Task: estimate the DD-PBE0 on HSE06 geometries result for the Zn$_{\mathrm{Al}}$ defect in w-AlN (charge 0, spin 1/2, about C3v symmetry, nucleus: Al with 4 N at 1.89 to 1.90 Å, 4.91 Å from the atom with the most spin, mean of 3 alike).
Answer: ²⁷Al quadrupolar coupling constant 1.18 MHz and integrated spin magnetization in the atom's Voronoi volume 0.003 electrons